Calculated properties

Mg6SbPAs2 [Fmm2] was studied in PBE0 (remark: doubtful: it includes the strain energy of another functional's geometry), where its alloy formation enthalpy from the Pm parent compounds Mg3PAs and Mg3SbAs equals -2.143 meV per atom.